According to PBEsol on HSE06 geometries, the Mn-Al pair (Mn_Ga–Al_Ga) in GaN (charge +1, spin 3/2, about C1 symmetry, nucleus: Ga with 4 N at 1.93 to 2.00 Å, 3.21 Å from the atom with the most spin) (remark: the isotropic part lacks core polarization) has an isotropic hyperfine parameter a(⁶⁹Ga) of 25.4 MHz and a dipolar hyperfine coupling T(⁶⁹Ga) (A∥ = A_iso + 2T) of 2.00 MHz.
According to r2SCAN, a freestanding [001]-oriented nanowire, 1.56 nm in diameter, of ZrSi2 (space group Cmcm) (42 atoms per repeat, as Zr14Si28, 300 K, current along the wire) (remark: not checked against measurements; partly reconstructed from the ideal cut) has a G_ball (ΔEF = -0.2 eV) of 4.01 G₀, a G_ball (ΔEF = -0.1 eV) of 6.45 G₀, a G_ball (ΔEF = +0.1 eV) of 7.74 G₀ and a G_ball (ΔEF = +0.2 eV) of 4.90 G₀.
According to transition-state theory on r2SCAN+rVV10, the reaction ZnEt* → Zn* + Et* (further dissociation; following ZnEt2 → ZnEt* + Et*; the grafted Zn is bonded to two O of the surface) on clean anatase TiO2(101) surface (1.16 nm² cell) (remark: not checked against measurements; a lower path may exist) has a log10 of the rate constant in s⁻¹ at 100 °C of -6.2, a log10 of the rate constant in s⁻¹ at 200 °C of -2.3, a log10 of the rate constant in s⁻¹ at 300 °C of 0.2 and a log10 of the rate constant in s⁻¹ at 400 °C of 2.0.
At the r2SCAN level, a Ga atom (bonded to 5 O; to 4 O without the defect; 2.55 Å from the defect) at interstitial H (charge -1; as a hydroxyl; nearest metals Ga at 2.4 Å, Ga at 2.5 Å, Ga at 2.8 Å, Ga at 3.0 Å and Ga at 3.0 Å) in amorphous Ga2O3 (remark: such values missed their lab check; a learned potential made the glass; metals trap two of the electrons; includes a lasting rearrangement of the glass) shows a NQCC C_Q for Ga-71 of 18.5 MHz and an electric-field-gradient (EFG) asymmetry η of 0.16.
At the r2SCAN ΔSCF on HSE06 geometries level, a Si atom (bonded to 3 O at 1.60 to 1.64 Å and 1 Si at 2.28 Å; 2.6 Å from the defect's centre; 2.5 Å into the amorphous SiO2 from the interface) at an O vacancy (charge 0; 1.3 Å into the amorphous SiO2 from the interface) in a stack of a-SiO2 on (-201)-oriented β-Ga2O3 (remark: atoms' shifts narrowly missed their lab check; one small model of the interface; the frozen core made Si's shifts 12% too large in test molecules) shows a Si 2p BE shift vs. the same atom without the defect of -2.33 eV.
According to transition-state theory on PBE0-D3(BJ)//ωB97M-V, the gas-phase reaction HfCl3(OiPr) → HfHCl3 + Me2CO (remark: not checked against measurements; the saddle lies below the separated products) has a lg(k∞/s⁻¹) at T = 400 °C of -2.0.
At the r2SCAN ΔSCF on r2SCAN+rVV10 geometries level, a C atom (bonded to O and 2 C, and to N of the surface) of intact adsorbed hexafluoroacetylacetone (enol) on aminated monoclinic HfO2(001) slab with 3.8 NH2 and 3.8 OH per nm², both in bridge sites (coverage 0.95 per nm²) (remark: its lab check passed, but had no case like this; the surface is metastable, as it has a lower form; at best metastable, as a reacted form is lower; a bond of the surface opens) shows an EB(C 1s) (adsorbate-free surface E_vac = 0, calibrated to one experimental line) of 292.39 eV.
According to ωB97M-V//r2SCAN+rVV10, the reaction Ni(HCOO)* + F* → Ni vacancy + NiF(HCOO)(g) at a top Ni atom (originally bonded to 5 F) on NiF2 surface with (110) orientation (1.20 nm² cell) (remark: not checked against measurements) has an E_des(etch product) of 6.11 eV.
At the rev-vdW-DF2//r2SCAN+rVV10 level, the ligand transfer F* + In(CH3)3 → CH3* + InF(CH3)2, which hands CH3 to a top Al atom (originally bonded to 3 O and 3 F) on surface-fluorinated α-Al2O3(0001), 15.3 F nm⁻² (1.37 nm² cell) (remark: not checked against measurements) shows an adsorption energy before reaction (negative if bound) of -0.36 eV, a ΔEr from isolated reactants to desorbed products of 1.53 eV, a final-state energy before desorption, relative to the separated reactants of 0.25 eV and a desorption energy of the volatile product of 1.28 eV.
According to PBE0-D3(BJ)//ωB97X-D3(BJ), the gas-phase reaction Mo(CH2CHCH2)4 + CH3OH → Mo(CH2CHCH2)3(CH3O) + CH3CHCH2 (remark: the same calculation in ωB97M-V missed its lab check on transition metals' reaction enthalpies) has a 298 K reaction enthalpy of -11.6 kJ/mol.
According to LAK on r2SCAN geometries, an O atom (neighbours Ga at 1.94 Å (which has 5 O), Zn at 1.97 Å (4 O), In at 2.20 Å (5 O), In at 2.33 Å (4 O); 2.62 Å from the defect) at an O vacancy with one H 2.5 Å away (charge 0; as H on metal; the missing O was bonded to 2 In and 2 Zn; the metals nearest to the vacant site are In at 2.3 Å, Zn at 2.4 Å, Zn at 2.4 Å, In at 2.8 Å and Zn at 2.9 Å) in amorphous InGaZnO4 (remark: a learned potential made the glass; it may ionize in a larger cell; this form is never the stable one in HSE06) has a Ns↑ − Ns↓ in the atom's PAW sphere of 0.010 electrons and a p-projected spin density integrated over the atomic PAW sphere of 0.043 electrons.
According to HSE06, the C-Al pair (C_O–Al_Hf) in ordered Hf0.5Zr0.5O2 (space group Pc) (polar orthorhombic phase, Hf and Zr in alternate (001) planes, charge 0, spin 1/2, on the O site with 2 Hf and 1 Zr at a mean 2.11 Å, about C1 symmetry, nucleus: Zr with 7 O at 2.03 to 2.78 Å and 1 C at 2.31 Å, 2.31 Å from the atom with the most spin) has a quadrupolar coupling constant of ⁹¹Zr of 24.0 MHz, an EFG asymmetry (Vxx − Vyy)/Vzz of 0.27, a ∫(ρ↑ − ρ↓) dV over the atom's Voronoi cell of 0.001 electrons, a Ns↑ − Ns↓ in the atom's PAW sphere of -0.003 electrons, a Nd↑ − Nd↓ in the atom's PAW sphere of -0.003 electrons and an atomic f spin population ρf (PAW sphere) of 0.001 electrons.